Crystal; Symmetry; Case; Functional; Result
cubic Bi₅Se₈(001); F4̄3m, #216; 6.0 Å thick film; r²SCAN; surface energy 0.15 J/m2
tetragonal V₂MoCr; P4/mmm, #123; neutral antisite vanadium on the Mo sublattice, 32 atoms per supercell; r²SCAN+rVV10; density of states within about 0.4 eV of the Fermi level 0.959 states/eV per atom
monoclinic Cr₂AsPS₈; Cm, #8; -; r²SCAN+rVV10; "density 3.126 g/cm³; mean distance to the nearest neighbour 2.158 Å; lattice constant a 11.08 Å; lattice constant b 7.269 Å; lattice constant c 6.152 Å; β of the conventional cell 91.57 °"
tetragonal W₃P; I4̄2m, #121; -; HSE; density of states within about 0.4 eV of the Fermi level 0.483 states/eV per atom